DFT results

Compound; Space group; Method; Result; measured
ScLaGe3; P6_3/mmc, No. 194; DFT-r2SCAN; "maximum local magnetic moment 0.16 μB; saturation magnetization 0.04 T; absolute value of the spin polarization at EF 18 %; energy gain of the FM state over the most stable alternative spin configuration 9 meV per magnetic atom"; -
V2Cs2O5; C2/m, No. 12; DFT-r2SCAN; "maximum local magnetic moment 0.68 μB; saturation magnetization 0.00 T; energy gain of the FM state over the most stable alternative spin configuration -45 meV per magnetic atom"; -
Ag2Li3F12; Cmm2, No. 35; DFT-r2SCAN; "maximum local magnetic moment 0.38 μB; saturation magnetization 0.00 T; absolute value of the spin polarization at EF 0.0 %; energy gain of the FM state over the most stable alternative spin configuration -8.6 meV per magnetic atom"; -
SnMnCa; P-62m, No. 189; DFT-r2SCAN; "maximum local magnetic moment 4.32 μB; saturation magnetization 0.00 T; absolute value of the spin polarization at EF 0.0 %; energy gain of the FM state over the most stable alternative spin configuration -116 meV per magnetic atom"; -
MnNiF6; R-3, No. 148; DFT-PBE; "maximum local magnetic moment 2.40 μB; saturation magnetization 0.00 T; energy gain of the FM state over the most stable alternative spin configuration -2 meV per magnetic atom"; saturation moment per atom = 0.569 μB (LiSbF6 type, 4.2 K, magnetization vs 1/H)
Cs2CrSe2; Ibam; DFT-r2SCAN; "maximum local magnetic moment 3.38 μB; saturation magnetization 0.00 T; energy gain of the FM state over the most stable alternative spin configuration -69 meV per magnetic atom"; -
BaLaFe2O6; P4/mmm; r²SCAN+U; "maximum local magnetic moment 3.74 μB; saturation magnetization 0.00 T; absolute value of the spin polarization at EF 0.0 %; energy gain of the FM state over the most stable alternative spin configuration -21 meV per magnetic atom"; -
CuMnSb6Te2; P-3m1, No. 164; DFT-PBE; "maximum local magnetic moment 3.74 μB; saturation magnetization 0.00 T; absolute value of the spin polarization at EF 0.0 %; energy gain of the FM state over the most stable alternative spin configuration -396 meV per magnetic atom"; -